r2SCAN+rVV10 predicts that ZrCl2 (0001) on top of cubic CsPbBr3 (100), coincidence cell 2 has a W_sep of 0.232 J/m², a minimum distance across the interface d_min of 3.49 angstrom and an interface dipole potential step ΔV of -0.177 eV. r2SCAN+rVV10 gives NdTe (100) on top of YF3 (010) a minimum distance across the interface d_min of 2.53 angstrom and an interface dipole potential step ΔV of 0.151 eV. r2SCAN+rVV10 with HSE06 band edges gives the SrMg2Bi2 (10-11)/Te2SO7 (010) heterointerface a valence-band offset (SrMg2Bi2 minus Te2SO7) of 4.98 eV and a conduction-band offset (SrMg2Bi2 minus Te2SO7) of 0.718 eV. r2SCAN+rVV10 predicts that Bi2Se3 (0001) on top of rhombohedral Al2O3 (0001) has a W_sep of 0.406 J/m², a minimum distance across the interface d_min of 2.73 angstrom and an interface dipole potential step ΔV of -0.466 eV.